compound & system & method & remark & result \\
\hline
the reaction CH4* → CH3* + H* on Si-terminated CoSi2(111) precovered with 5.4 CH3 per nm² & 1.12 nm² cell & harmonic transition-state theory on RPBE//rev-vdW-DF2 & the surface itself rearranges; the layer rearranges into a lower form than its reference & log10 of the backward rate constant in s⁻¹ (300 °C, per site at unit coverages) -4.1 \\
pristine iridium (111) substrate & Ti atom (in C6H18N3Ti; bonded to 3 N, and to 3 Ir of the surface) of the adsorbed product of the step Ti(NMe2)4 → Ti(NMe2)3* + NMe2*, adsorption density 0.98 nm⁻² & RPBE ΔSCF on r2SCAN+rVV10 geometries & not checked against measurements; the product may have lower forms; less sure for a transition metal in a compound & core-level Ti 2p3/2 binding-energy shift (relative to Ti bonded to 4 N in gaseous Ti(NMe2)4, after adding the adsorbate-free surface's work function) -0.29 eV \\